Crystal	Case	Theory	Remark	Solute segregation energy, referenced to a substitutional site in bulk WSi2 (negative values favour segregation) [eV]
Ru substituting for W at the coincidence interface of tetragonal WSi2(110) with N-terminated TiN(111)	substituting for W 0.2 Å from the interface plane, towards the TiN, one solute atom per 0.71 nm², matched at 4:9 surface cells, rotated by 0.2°, TiN strained by 1.2% and 0.4%	r2SCAN	not checked against measurements; an idealized interface, with no sites tried inside the TiN	-0.33
Al_Si at the (211) twin boundary in C11b WSi2	most open Si substitutional site, solute coverage 1/0.85 nm⁻²	r2SCAN	not checked against measurements	-0.57